Calculated properties

According to DFT-r2SCAN, La substituting for Sr in Sr3Pt (space group P312) (1 in 18) has an average DOS within approximately ±0.4 eV of the Fermi level of 0.657 states/eV per atom.
At the HSEsol level, the BaPd5Ga2(100) surface (space group #71) (9.9 Å thin film) shows a work function of 3.51 eV.
Experimentally, KNbO3 (perovskite, Amm2) has a bulk modulus of 138 GPa. According to DFT-r2SCAN, potassium niobium oxide (KNbO3) (space group #221) has an incompressibility of 195 GPa.
According to DFT-HSE06, the Fe2Co3Ge(10-10) surface (space group #164) (3.4 Å thin film) (remark: doubtful: the result may have an error that comes from the set-up or the analysis) has a highest spin moment of any atom of 3.295 μ_B.